According to DFT-r2SCAN, Ta2NbIn in P4/mmm, tetragonal has a wavelength of the reflectance dip of 550 nm and a dip reflectivity R_dip of 51 %.
At the DFT-r2SCAN level, ScTiZn2 in Fm-3m shows a wavelength of the reflectance dip of 550 nm and a dip reflectivity R_dip of 42 %.
According to DFT-r2SCAN, Y2Pt4ZnGe3 in P-4m2, tetragonal has a wavelength of the reflectance dip of 410 nm and a dip reflectivity R_dip of 36 %.
According to DFT-r2SCAN, Sc4RuIr in P4/mmm, tetragonal has a wavelength of the reflectance dip of 460 nm and a dip reflectivity R_dip of 37 %.
At the DFT-r2SCAN level, Sc4HfRu in P4/mmm, tetragonal shows a wavelength of the reflectance dip of 400 nm and a dip reflectivity R_dip of 42 %.
At the DFT-r2SCAN level, NbPd6Te in P4/mmm, tetragonal shows a wavelength of the reflectance dip of 480 nm and a dip reflectivity R_dip of 54 %.
At the DFT-r2SCAN level, V2WCr in Fm-3m, cubic shows a wavelength of the reflectance dip of 400 nm and a dip reflectivity R_dip of 56 %.
At the DFT-r2SCAN level, CaYCo4 in F-43m, cubic shows a wavelength of the reflectance dip of 390 nm and a dip reflectivity R_dip of 45 %.
According to DFT-r2SCAN, CaNi2Ge in P63/mmc has a wavelength of the reflectance dip of 530 nm and a dip reflectivity R_dip of 42 %.
According to DFT-r2SCAN, Y2RuSi2 in P4/mbm, tetragonal has a wavelength of the reflectance dip of 600 nm and a dip reflectivity R_dip of 42 %.
At the DFT-r2SCAN level, Ca2CuZn4Si3 in P-4m2 shows a wavelength of the reflectance dip of 680 nm and a dip reflectivity R_dip of 39 %.
At the DFT-r2SCAN level, Ti4P3 in I-43d shows a wavelength of the reflectance dip of 480 nm and a dip reflectivity R_dip of 40 %.